compound  space group  system  functional  remark  result
Pb2SrTl2Se4  C2/m, no. 12  -  r2SCAN+rVV10  -  hole mass (harmonic mean over directions) 0.505 m_e
Hf3Ba3Sb2P4  P-1, no. 2  -  r2SCAN+SOC  doubtful: it includes the strain energy of another functional's geometry  energy of mixing from BaHfP2 and BaHfSb2 in the R-3m structure 36.15 meV/atom
AuAgPt8  P2/m, no. 10  -  PET-OMat-S (machine-learned potential)  -  formation energy -0.01 eV/atom
In2FeMn  P4/mmm, no. 123  -  HISS  doubtful: it relaxed to a cell whose proportions differ from the given one's by over 8%  density of states within about 0.4 eV of the Fermi level 0.281 states/eV per atom; spin polarisation near the Fermi level -3.72 %; highest zone-centre vibration of the computed cell 213.1 cm⁻¹; largest spin moment on one atom 4.412 μB
Sn2GeSi  Pmm2, no. 25  at 0.5 GPa  HSE06 hybrid DFT  -  calculated band gap 0.00 eV
V2NbTa2N5  P3m1, no. 156  -  GGA-PBEsol  -  formation energy -1.29 eV/atom
CdMg3Se4  R-3m, no. 166  on the lattice of Mg3ZnSe4  revPBE0+SOC  -  calculated smallest direct gap 3.103 eV
Bi2O2Se  I4/mmm  at 2.5 GPa  r2SCAN meta-GGA  -  bulk modulus 99 GPa
GaSbTa2O8  P2, no. 3  -  HSE06 hybrid DFT  -  formation energy -2.29 eV/atom
GaIn3N2As2  Cm, no. 8  +0.5% biaxial strain in the (010) plane  GAM  -  lowest optical phonon at the zone centre (negative if imaginary) 54.09 cm⁻¹
KMg2Cd2P3  R-3m  -  HSE06 hybrid DFT  without LO-TO splitting  highest zone-center phonon frequency 382 cm-1
Ge7Si5C2  R3m, no. 160  -  optPBE-vdW  -  density of states within about 0.4 eV of the Fermi level 0.096 states/eV per atom
AlAuSr2  R3m, no. 160  -  GGA-PBEsol  -  density of states within about 0.2 eV of the Fermi level 0.854 states/eV per atom; mean Fermi velocity 3.507 10⁵ m/s; shear modulus (Hill average) 9.53 GPa; Young's modulus (Hill average) 25.06 GPa; elastic constant C11 55.00 GPa; elastic constant C12 22.04 GPa
Pd7V  I4/mmm, no. 139  -1% uniaxial strain along [110]  GGA-PBEsol  without LO-TO splitting  highest zone-center phonon frequency 229 cm-1
Ag2CuMg  Pmm2  -  HSE06 hybrid DFT  -  volume 16.6 Å³/atom
NiCuAl2  P4/mmm  -  EAM (force field)  -  lowest optical phonon at the zone centre (negative if imaginary) -40.92 cm⁻¹
TiW3N4  P-6m2  -  HSE06 hybrid DFT  doubtful: it includes the strain energy of another functional's geometry  formation energy -0.55 eV/atom
NiIrW2  Pmm2, no. 25  -1.5% uniaxial strain along [100]  BEEF-vdW  -  volume 14.4 Å³/atom
MgBa2Se2I2  I4/mmm, no. 139  -  r2SCAN meta-GGA  -  mean electron effective mass 0.46 m_e
AlGa4N5  I-4, no. 82  -  GGA-PBEsol  -  static dielectric constant 10.0
MnFeO3  R3  -  MS1  -  density of states within about 0.2 eV of the Fermi level 0.503 states/eV per atom; spin polarisation near the Fermi level -1.54 %; largest spin moment on one atom 3.818 μB
CuRu4Ta3  Pmmm, no. 47  -  HSE06 hybrid DFT  -  formation energy -0.50 eV/atom
Ta6GeSi2  P-62m, no. 189  -  PET-OMat-S (machine-learned potential)  -  shear modulus (Hill average) 84.28 GPa; Young's modulus (Hill average) 221.5 GPa; elastic constant C11 313.7 GPa; elastic constant C12 140.9 GPa; elastic constant C13 158.7 GPa; elastic constant C33 249.2 GPa
Ge5STe4  C2/m  -  SevenNet-l3i5 (machine-learned potential)  -  volume 25.6 Å³/atom